Calculated properties

## one Fe atom on free-standing monolayer 1T-SnS2 with one S vacancy in the upper face
HSE06+rVV10 on r2SCAN+rVV10 geometries results
remark: the same calculation in r2SCAN+rVV10 missed its lab check
binding energy (at its deepest site, against the free atom, positive if bound): 3.73 eV
energy relative to the free atom (at the transition state for passing through): -1.16 eV
energy relative to an adatom on the pristine sheet (at its deepest site): -0.74 eV
energy relative to an adatom on the pristine sheet (at the transition state for passing through): 1.82 eV